First-principles data

At the HSE06 level, Ge4Sb2Te7 (GST-427) (No. 166) shows a calculated energy band gap of 0.6 eV.

At the HSE06 level, cesium dysprosium molybdenum oxide (CsDyMo2O8) (No. 13) (remark: 4f levels left out) shows a calculated smallest direct band-gap energy E_g,dir of 5.02 eV and a bandgap calculated with spin–orbit coupling (SOC) of 5.01 eV.

According to r²SCAN+rVV10, rubidium lithium tin fluoride (RbLiSnF6) (No. 163) has a total magnetic moment per atom of 0.0 μB/atom.

According to r2SCAN, a (10-12) slab of cadmium zirconium nitride (CdZr4N3) (No. 194) has a work function of 3.1 eV.